Simulation summary

Formula & Symmetry & Method & Result \\
\hline
CrTiO$_4$ & P2/c & r2SCAN+U & magnitude of the Ti quadrupole coupling constant 17.2 MHz; highest NQR transition frequency for Ti 3.49 MHz \\
K4Co(PO4)2 & C2/m & HSE06 hybrid DFT & computed energy gap 4.62 eV \\
SiI$_3$ & R$\bar{3}$ & r2SCAN+rVV10 & ∂E$_g$/∂p -194 meV/GPa; computed V(dE_g/dV) 1.71 eV; computed dE_g^dir/d ln V 1.07 eV; B 8.8 GPa \\
AgCrHfS$_4$ & P2/m & r2SCAN meta-GGA & electron m* (∥ b) 0.27 m0; m$_e$* along [10$\bar{1}$] 2.0 m0; conduction-band effective mass at 21° from the a axis 3.9 m0 \\
SbOF3 & Immm & r2SCAN+rVV10 & a-axis electron effective mass 0.39 m0; electron m* (∥ b) 0.49 m0; electron m* (∥ c) 0.98 m0 \\
LiGdS$_2$ & R$\bar{3}$m & r2SCAN meta-GGA & shortest Li–S bond length 2.75 angstrom; shortest Gd–S bond length 2.76 angstrom \\
Na$_2$NpO$_2$Cl$_4$ & C2/m & r2SCAN meta-GGA & computed E$_g$^dir 1.21 eV; computed electronic band gap E$_g$ with SOC included 0.85 eV \\
Pt$_{12}$In$_3$Sb & P4/mmm & r2SCAN meta-GGA & optical reflectivity R at 450 nm 60 %; optical reflectivity R at 550 nm 62 %; optical reflectivity R at 633 nm 65 %; optical reflectivity R at 650 nm 65 % \\
YNiB4 & Pbam & r2SCAN meta-GGA & unscreened plasma frequency 3.16 eV; RMS Fermi velocity 3.63 ×10⁵ m/s; ρ$_0$ × λ 18.9 ×10⁻¹⁶ Ω m²; ħω_p,min 2.19 eV; ω$_p$,max 4.07 eV; resistivity scaling figure of merit ρλ for the best axis 11.9 ×10⁻¹⁶ Ω m² \\
NiCu3Al6 & P3m1 & r2SCAN meta-GGA & elastic constant C$_{11}$ 231 GPa; elastic constant C$_{12}$ 83.7 GPa; elastic constant C$_{13}$ 54.4 GPa; elastic constant C$_{33}$ 282 GPa; elastic constant C$_{44}$ 69.9 GPa; elastic constant C$_{14}$ 15.8 GPa \\
Ba$_3$Zn$_2$In$_3$ & Cmcm & r2SCAN meta-GGA & indium 5p occupation number per atom 3.1; occupied In 5p band centre relative to E$_F$ -1.57 eV \\
Pd$_4$Au$_3$In & I4/mmm & r2SCAN meta-GGA & resistivity–mean free path product along the worst axis 22.9 ×10⁻¹⁶ Ω m² \\
K2C4O2S2·2H2O & P21/c & r2SCAN+rVV10 shifted to the HSE06 gap & refractive index at 589 nm normal to the bc plane 1.90; real part of the refractive index for E ∥ b at 589 nm 1.92; c-axis refractive index at 589 nm 3.93 \\
Li$_4$BiNiO$_6$ & C2 & r2SCAN+U & average Bader charge of Li 0.90 e; average Bader charge of Bi 2.54 e; average Bader charge of Ni 1.42 e; average Bader charge of O -1.26 e \\
CeAgOTe & P4/nmm & r2SCAN meta-GGA & electron effective mass 4.10 m0 \\
ScNb$_4$Mn$_5$ & P4/mmm & r2SCAN meta-GGA & J$_s$ 0.39 T; spin polarisation P(E$_F$) -25 % \\